r2SCAN+rVV10 predicts that a Cl atom (bonded to Hf, and to Si of the surface; one of 2 alike) of intact adsorbed HfCl4 on clean (100) surface of silicon with p(2×2) ordering of buckled dimers (surface concentration Γ = 0.85 nm⁻²) (remark: at best metastable, as a reacted form is lower) has a bond length Cl-Hf of 2.54 Å, a bond length Cl-Si (to the surface) of 2.28 Å and a height above the adsorbate-free surface's top heavy atom of 1.6 Å.
B2GP-PLYP-D3(BJ)//ωB97X-D3(BJ) predicts that the gas-phase dissociative ionization e⁻ + PhNHMe → C6H6N (SMILES [NH]c1ccccc1) + CH3⁺ + 2 e⁻ (parent molecule: N-methylaniline) (remark: this method's mean absolute error is over its lab check's limit; spin-contaminated) has a thermochemical threshold energy at 0 K of 12.97 eV.